Compound, Symmetry, System, Method, Remark, Result
Heusler FeCo2Ge, Fm-3m, "Ir substituting for Co, 1 in 16", r²SCAN, -, unit cell dimension a 5.736 Å; mean dopant-site bond length (CN = 8) 2.544 Å; relative change in mean atomic volume 1.701 %
TiNb3, "P4/mmm, no. 123", "substitutional scandium impurity at the niobium site (Sc_Nb) (next to 4 Nb and 4 Ti), x_Sc = 16.7%", MS-B86bl, -, DOS within ~0.4 eV of EF 1.468 states/eV per atom
(100)-oriented Ga5PAs2Sb2 surface, "I-4m2, no. 119", 6.2 Å thick layer, r2SCAN+SOC, doubtful: it includes the strain energy of another functional's geometry, γ_surf 0.68 J/m^2
B2S2O9, "C2, no. 5", -, r2SCAN+D4, -, average volume per atom 10.6 Å^3/atom
PtAg3, -, "(010)-oriented film, approximately 8 Å thick, {110} in cubic notation, with gold replacing the outermost silver", GGA-PBEsol, -, vacuum work function 5.18 eV
Na2CdSiSe3S, Cm, -, GGA-PBEsol, -, ΔH_mix relative to Na2CdSiSe4 (I-42m) and Na2CdSiS4 (I-42m) 1.808 meV atom⁻¹; mh* (harmonic average over directions) 0.774 m_0
Sc5Ir3, "P-1, no. 2", "neutral hydrogen interstitial (H_i), supercell of 32 atoms", r2SCAN+SOC, -, DOS within ~0.4 eV of EF 0.633 states/eV per atom
RhPt2ZnO6, Cmmm, "Au substituting for Pt, 1 in 6", r²SCAN, -, DOS within ~0.4 eV of EF 0.270 states/eV per atom; spin polarization near EF -7.55 %